{"formula": "SrCuSe2", "sg": "Cmcm, orthorhombic", "case": "biaxially strained by +1.2% in the (001) plane", "xc": "DFT-PBEsol", "density of states within about 0.2 eV of the Fermi level [states/eV per atom]": 0.142, "energy relative to the unstrained cell [meV/atom]": 1.899, "mean in-plane stress, positive in tension [GPa]": 1.042}